Q: What does DFT-HSE06 give for a (11-20) film of KScSe2 (thickness t ≈ 14 Å (ordered-cell indices), Cs substitution at the outermost K sites)?
A: The E_vac − E_CBM is 1.69 eV.

Q: What does DFT-r2SCAN give for a C substitutional on O (CO) in plattnerite (PbO2) (1-in-16 replacement)?
A: The length of lattice vector a is 5.032 Å, the lattice constant c is 3.421 Å, the ⟨d_NN⟩ (dopant site, 3-fold coordination) is 2.274 Å and the lattice volume change on a per-atom basis is 2.391 %.

Task: estimate the DFT-PBEsol result for TaCo6Si6 [P6/mmm].
Answer: electronic DOS in a window of about ±0.4 eV centered on the Fermi energy 0.623 states/eV per atom, Hill-averaged shear modulus G_H 151.7 GPa, VRH Young's modulus 374.7 GPa, single-crystal elastic constant C11 423.3 GPa, single-crystal elastic constant C12 117.2 GPa and single-crystal elastic constant C13 126.8 GPa

Q: What does WC give for a (110)-oriented surface of monoclinic BaCaZn [C2/m, No. 12] (thickness t = 8.5 Å)?
A: The electronic DOS in a window of about ±0.2 eV centered on the Fermi energy is 1.088 states/eV per atom.

Q: What does SevenNet-l3i5 (machine-learned potential) give for YScN2 [Pmmm]?
A: The E_f is -1.78 eV/atom.

Task: estimate the MACE-MPA-0 (machine-learned potential) result for an Ag substitutional on Cu (AgCu) in orthorhombic AuCu2Zn [Pmmm, No. 47] (1-in-16 replacement).
Answer: substitutional energy 0.27 eV

Q: What does r2SCAN+D4 give for a (11-20)-oriented surface of trigonal MgCd2STe2 [P3m1, No. 156] (thickness t = 8.8 Å)?
A: The E_vac − E_CBM is 3.76 eV.

Q: What does DFT-HSE06 give for orthorhombic BaAu2SnSe4 [I222, No. 23]?
A: The E_f is -0.82 eV/atom.